Crystal; Space group; Case; Method; Remark; Result
CuKCl₂; I4̄2d, no. 122; -; DFT (PBEsol); without LO-TO splitting; highest zone-center phonon frequency 273 cm⁻¹
Y₂GaInN₄; R3m, no. 160; +1.2% uniaxial deformation along [112̄0]; HSE06 hybrid DFT; -; calculated smallest direct gap 1.675 eV
RuGe; Pm3̄m, no. 221; -; vdW-DF3-opt1; -; volume 13.5 Å³ per atom
Al₃P₂As; I4̄m2, no. 119; ε_biax = +1% in the (001) plane; Hartree-Fock; -; volume 22.0 Å³ per atom
LaPt2Si; R-3m; -; DFT (PBEsol); -; "lowest optical phonon at the zone centre (negative if imaginary) 85.17 cm⁻¹; resistivity from phonons at 300 K (in the basal plane) 13.01 μΩ cm; resistivity from phonons at 300 K (along c) 35.38 μΩ cm; electron-phonon coupling constant λ 0.388; electrons' mean free path at 300 K 8.311 nm"
HZnOF; Pnma, no. 62; sheared by +3% between the [100] and [010] axes; DFT (PBEsol); without LO-TO splitting; highest zone-center phonon frequency 3418 cm⁻¹
CrVMoTaC₂; P4mm, no. 99; -; DFT (PBEsol); without LO-TO splitting; highest zone-center phonon frequency 716 cm⁻¹
ZrMnCu₂S₄; Fmm2, no. 42; -; HSE06 hybrid DFT; -; calculated band gap 2.44 eV
BAl₃P₃As; Pm, no. 6; -; optB88-vdW; -; hole mass (harmonic mean over directions) 0.358 m_e
Sr2Ca2Bi2S; I4/mmm; -; DFT (PBEsol); -; lowest optical phonon at the zone centre (negative if imaginary) 49.08 cm⁻¹
Ga₂RhMg₃; Immm, no. 71; -1% uniaxial deformation along [100]; DFT (PBEsol); -; lowest optical phonon at the zone centre (negative if imaginary) 73.25 cm⁻¹
ZnCuTiGe; Pmmm, no. 47; -; PET-OMAD-S (machine-learned potential); -; volume 13.9 Å³ per atom
Al4P3Sb; Amm2; +2% uniaxial strain along [100]; GFN1-xTB (tight binding); -; volume 22.3 Å³ per atom
GaCu₄Fe₃; P4/mmm, no. 123; fixed Fe₃Co₄Ga cell; SevenNet-0 (machine-learned potential); -; lowest optical phonon at the zone centre (negative if imaginary) -131.5 cm⁻¹
Au₄Lu; I4/mmm, no. 139; fixed LaAu₄ cell; WC; -; density of states within about 0.2 eV of the Fermi level 0.426 states/eV per atom
GaBAs₂; P4̄m2, no. 115; -; DFT (PBEsol); doubtful: two programs disagree under PBEsol; lattice thermal conductivity along the c axis at 300 K 44.57 W/(m K)
Y3TaS7; Cmcm; -; DFT (PBEsol); without LO-TO splitting; highest zone-center phonon frequency 473 cm⁻¹
W₃Si₄; I4/mmm, no. 139; -; HISS; -; calculated band gap 0.00 eV
Be₄Cd₃S₆Se; R3m, no. 160; -; r2SCAN meta-GGA; -; static dielectric constant 8.9
Al₃P₂N; P4̄m2, no. 115; -; DFT (PBEsol); doubtful; hole mass (harmonic mean over directions) 0.541 m_e
TaAlPb₂O₆; Fm3̄m, no. 225; ε_biax = -2% in the (001) plane; HSE06 hybrid DFT; -; volume 11.8 Å³ per atom
Be₅STe₄; R3m, no. 160; ε_biax = +1% in the (101̄0) plane; SevenNet-l3i5 (machine-learned potential); -; volume 21.4 Å³ per atom
Al₄In₂P₅Sb; P3m1, no. 156; -; TASK; -; hole mass (harmonic mean over directions) 0.305 m_e
RbCdClBr2; P21/m; -; WC; -; calculated band gap 2.92 eV